Calculated properties

According to DFT-HSE06, CuBeAlSe3 (C222) (spin-restricted) has a ΔEf of -0.82 eV per atom.
At the DFT-r2SCAN level, YRu3Si2 (Imma) shows a ΔEf of -0.71 eV per atom.